DFT results

Within HSE06, gallium-site rhenium in InGaZnO4 (space group P2/m) (Ga and Zn ordered in rows, charge +2, spin 1, about Cs symmetry, nucleus: Zn with 4 O at 1.93 to 2.07 Å, 3.29 Å from the atom with the most spin, mean of 2 alike) (remark: the isotropic part lacks core polarization) is found to have a ⁶⁷Zn HFC tensor eigenvalue of least magnitude of 4.93 MHz, a ⁶⁷Zn principal hyperfine coupling constant (intermediate in magnitude) of 5.05 MHz and a largest-magnitude principal value of the ⁶⁷Zn hyperfine tensor of 5.74 MHz.

Within HSE06, the zinc–magnesium complex (Zn(Ga)–Mg(Ga)) in hexagonal GaN (charge -1, spin 1/2, about C1 symmetry, nucleus: Zn with 4 N at 1.99 to 2.06 Å, part of the defect, 2.06 Å from the atom with the most spin) (remark: the isotropic part lacks core polarization) is found to have a ⁶⁷Zn HFC tensor eigenvalue of least magnitude of -30.7 MHz, a ⁶⁷Zn principal hyperfine coupling constant (intermediate in magnitude) of -48.0 MHz and a largest-magnitude principal value of the ⁶⁷Zn hyperfine tensor of -56.9 MHz.